Within MACE-MPA-0 (machine-learned potential), tetragonal MnZn3Se4 (P-42m, tetragonal) is found to have a volume of 24.2 Å3/atom.
monoclinic ordered Cd0.25Zn0.75S0.5Se0.5 (Pm, monoclinic) was studied in DFT (PBEsol), where its low-frequency dielectric constant equals 9.7.
Within PET-OMat-S (machine-learned potential), tetragonal PbGeO4 (I41md, tetragonal) (remark: without LO-TO splitting) is found to have a highest phonon wavenumber at q = 0 (without LO–TO splitting) of 691 cm-1.
Within DFT (r2SCAN), ScSi2NbO8 (I-4m2) is found to have an E_form of -3.15 eV atom⁻¹.
tetragonal MgTi2Au3 (P4/mmm, tetragonal) was studied in hybrid DFT (HSE06), where its volume equals 17.2 Å3/atom.
Within M06-SX, orthorhombic ordered In0.5Al0.5P0.5As0.5 (Pmm2, orthorhombic) (+2% equibiaxial strain in (001)) is found to have a calculated E_g (direct) of 1.905 eV.
Within AK13, tetragonal Cd2ZnS2Te (I-4m2, tetragonal) (remark: doubtful) is found to have a hole effective mass m_h* harmonically averaged over directions of 0.707 m₀.
Within mBEEF, orthorhombic Pb2CdSSe2 (Imm2, orthorhombic) (remark: doubtful) is found to have an effective mass of electrons of 0.23 m₀.
Within DFT (PBEsol), monoclinic Sn2HfSiO8 (C2/m, monoclinic) is found to have a lowest ω_opt(Γ) (< 0 if imaginary) of 53.28 cm-1, an average electronic part of the relative permittivity of 4.475 and an orientationally averaged refractive index in the long-wavelength limit of 2.115.
Within hybrid DFT (HSE06), trigonal LiIrTe2 (P-3m1, trigonal) (shear strain of +2.25% between the [11-20] and [1-100] directions) is found to have a calculated E_g (direct) of 1.014 eV, a strain-induced change in total energy of 1.932 meV/atom and a τ of 1.268 GPa.
monoclinic Ag2BiAsO6 (C2, monoclinic) was studied in DFT (r2SCAN), where its shortest Bi–neighbor distance in the first coordination shell equals 2.110 Å and its longest Bi bond length in the first coordination shell equals 2.131 Å.
Within DFT (PBEsol), hexagonal Hf2TiMnAl3 (P6mm, hexagonal) (+1% [11-20] uniaxial strain) is found to have a DOS within ~0.2 eV of E_F of 0.760 states/eV per atom, a spin polarisation near the Fermi level of 32.00 %, a max. atomic spin moment m_s of 1.589 μB, a strain-induced change in total energy of 0.955 meV/atom and a uniaxial tensile stress (negative in compression) of 1.769 GPa.